formula; space group; case; functional; remark; magnetization M [μB per atom]
FeCo2; P-3m1, No. 164; (11-20) surface plane, thickness t = 6.2 Å; DFT (LDA); -; 1.95
Mn2SbPSe6; R3; sheet, 1 layer; rVV10; -; 0.80
MgCuO2; Pmn21; (100) surface, 9.9 Å film; DFT-PBEsol; -; 0.24
Co3NiB2; Fmm2; (110) surface, 3.6 Å film; DFT-PBE; -; 0.61
NiFe; R-3m; (10-11) surface, 6.4 Å film; DFT-r2SCAN; -; 1.78
Mn2FeSn; Ama2; (100) surface, 4.2 Å film; RPBE; -; 2.30
H4MnO2Br2; C2/m, No. 12; -; DFT-r2SCAN; not the ground state; 0.56
VZrCN; P3m1; -; DFT-PBEsol; -; 0.07
Fe2As; P4/nmm, No. 129; (001) surface plane, thickness t = 11.6 Å; revPBE; -; 1.15
PdNi2; P-3m1, No. 164; (11-20) surface plane, thickness t = 5.2 Å; DFT-PBEsol; -; 0.62
Na2NiCl4; Pbam, No. 55; -; WC+U; -; 0.29
La2ScFeO6; P-6m2; (11-20) surface, 5.7 Å film; DFT-PBE; not the ground state; 0.37
hexagonal close-packed Ni; -; (0001) surface plane, thickness t = 4.0 Å; vdW-DF-C09; -; 0.69
EuLuV2Se8; I-4m2, No. 119; -; DFT-PBEsol; -; 0.52
NaLiSr6Ir2O12; R32, No. 155; -; PW91; -; 0.18
hexagonal MnNiGe; P63/mmc, No. 194; (11-20) surface plane, thickness t = 8.2 Å; DFT (LDA); -; 1.04
MgNiO2; R-3m; (11-20) surface, 6.0 Å film; DFT-PBEsol; -; 0.44
CrGeTe2; Pnnm, No. 58; (001) surface plane, thickness t = 8.1 Å; DFT-PBEsol; -; 1.00
RhCo4; I4/m; (110) surface, 4.0 Å film; RPBE; -; 1.67
VAg3; Pm-3m, No. 221; -; DFT (LDA); -; 0.86
AlCo; P-6m2; (11-20) surface, 8.1 Å film; DFT-PBEsol; -; 0.31
Heusler VCo2Al; -; (110) surface plane, thickness t = 6.0 Å; DFT-r2SCAN; doubtful; 0.16
orthorhombic CaMnO3; -; (100) surface plane, thickness t = 10.6 Å; DFT (LDA); not the ground state; 0.60
TiNbO4; P21/c, No. 14; (001) surface plane, thickness t = 5.1 Å; DFT-PBE; doubtful; 0.17
bcc Fe; Im-3m; (001) surface, 14.2 Å film; RPBE; -; 2.52
MnFeO2; I41/amd; -; DFT-PBE; -; 2.14
PVO4; I-4, No. 82; (100) surface plane, thickness t = 7.9 Å; WC; -; 0.33
VMnCrAlO6; R3, No. 146; -; DFT-r2SCAN; -; 0.90
Ru2FePb; Fm-3m, No. 225; (110) surface plane, thickness t = 11.0 Å; LDA (VWN); -; 0.92
L10 NiPt; -; (101) surface plane, thickness t = 13.0 Å; DFT-PBE; -; 0.55
CsRbNi2Cl6; P-6m2; -; rVV10+U; -; 0.40
MnFePBr; Pmm2; -; r2SCAN+rVV10; -; 1.41